DFT results

## bare Cu(111) surface, full inhibitor layer of 1,2,4-triazole (bound by triazole → C2H2N3* + ½ H2), 1.48 nm² cell, 5.4 molecules per nm²
r²SCAN+rVV10 results
diameter of the widest opening once the most weakly held molecule is removed: 1.5 Å
fraction of the surface covered by the molecules' van der Waals spheres: 0.95
diameter of the widest opening: 0.9 Å
mean height of the molecules' top atoms above the surface: 3.9 Å

## amorphous Si3N4 with 4.3 NH2 and 4.3 NH per nm², full inhibitor layer of isopropanol (bound by iPrOH → C3H7O* + H*, opening a bond of the surface), 1.16 nm² cell, 1.7 molecules per nm²
r²SCAN+rVV10 results
remark: one more molecule would fit; one patch of a glass that a learned potential made; sensitive to the site; the slab has a lower form; this layer may not form
diameter of the widest opening once the most weakly held molecule is removed: 8.3 Å
fraction of the surface covered by the molecules' van der Waals spheres: 0.41
diameter of the widest opening: 6.1 Å
mean height of the molecules' top atoms above the surface: 3.8 Å